Simulation summary

Within DFT-LDA, Ca3SO6 (space group #63) (under 2 GPa) is found to have an electron effective mass of 0.59 electron masses.
rutile GeO2 (under uniaxial strain of +1.6% in the [100] direction, other dimensions fixed) was studied in DFT (PBEsol), where its electron effective mass equals 0.21 electron masses.
calcite-type GaBO3 (+2% biaxial strain parallel to (10-10)) was studied in DFT (PBEsol), where its electron effective mass equals 0.54 electron masses.
HgSO4 (space group F-43m) (at 2 GPa) was studied in TPSS, where its electron effective mass equals 0.45 electron masses.
Within r2SCAN meta-GGA, the potassium scandium titanium oxide KScTi2O6 (space group #38) is found to have an electron effective mass of 2.98 electron masses.
BeBrCl (space group #46) (under uniaxial strain of +2% in the [001] direction, other dimensions fixed) was studied in DFT-LDA, where its electron effective mass equals 0.32 electron masses.
Within DFT (PBE), the cesium strontium bromide CsSrBr3 (space group #62) (+3% biaxial strain parallel to (001)) is found to have an electron effective mass of 0.36 electron masses.
ordered Hf0.5Ti0.5Se2 (space group #7) was studied in DFT (PBEsol) (remark: doubtful: the gap is so narrow that the bands may be inverted), where its electron effective mass equals 0.66 electron masses.
the calcium zirconium titanium oxide Ca2ZrTiO6 (space group #99) was studied in DFT (PBEsol), where its electron effective mass equals 0.75 electron masses.
Within DFT (PBEsol), In2Ga2P3As (space group #25) (under uniaxial strain of +2% in the [100] direction, other dimensions fixed) is found to have an electron effective mass of 0.05 electron masses.
Within DFT-LDA, the lead hafnium titanium oxide Pb2HfTiO6 (space group #25) (remark: doubtful) is found to have an electron effective mass of 1.16 electron masses.
Cu2InScO4 (space group P-31m) (+3% uniaxial strain along [0001]) was studied in DFT (PBEsol), where its electron effective mass equals 0.60 electron masses.
Within mBJ, BaSrPb2O6 (space group Pmma) (Pmma order with 67% unlike pairs) is found to have an electron effective mass of 0.40 electron masses.
the barium zirconium titanium oxide Ba3ZrTi2O9 (space group #25) (-1.6% axial strain in the [010] direction) was studied in DFT (PBEsol), where its electron effective mass equals 0.73 electron masses.
the calcium titanium molybdenum oxide CaTiMoO6 (space group #149) was studied in AM05, where its electron effective mass equals 2.31 electron masses.
the potassium gold chloride KAuCl2 (space group #38) was studied in revPBE, where its electron effective mass equals 0.34 electron masses.
Within PBE+D3(BJ), W3MoS6Se2 (space group P3m1) (+3% uniaxial strain along [11-20], other dimensions held) is found to have an electron effective mass of 0.63 electron masses.
Within DFT (PBE), the gallium lutetium aluminum oxide Ga2LuAlO6 (space group #146) (under uniaxial strain of +2% in the [0001] direction, other dimensions fixed) is found to have an electron effective mass of 0.30 electron masses.
Within DFT (PBEsol), Ga4AlP4As (space group #44) (remark: doubtful) is found to have an electron effective mass of 0.32 electron masses.
B3N2P (space group #44) (+1.6% axial strain in the [100] direction) was studied in mBJ, where its electron effective mass equals 0.38 electron masses.
A 2D form of Sb2SSeI2 (biaxial strain ε∥ = -3%) was studied in r²SCAN+D3(BJ), where its electron effective mass equals 0.57 electron masses.
Within PBE+D3(BJ), ordered AlAs0.75P0.25 (space group #215) is found to have an electron effective mass of 0.37 electron masses.
Within DFT (PBE), the strontium magnesium niobium oxide Sr3MgNb2O9 (space group #164) (+1% axial strain in the [11-20] direction) is found to have an electron effective mass of 0.70 electron masses.
Within LAK, InAl2N3 (space group Cc) is found to have an electron effective mass of 0.28 electron masses.